Calculated properties

HSE06 at r2SCAN's lattice predicts that a substitutional P impurity at the Si site (P<sub>Si</sub>) in zircon-type hafnium orthosilicate (charge +1, D2d symmetry) has an interatomic distance d_P–O from the defect P, averaged over 4 adjacent O atoms of 1.539 Å.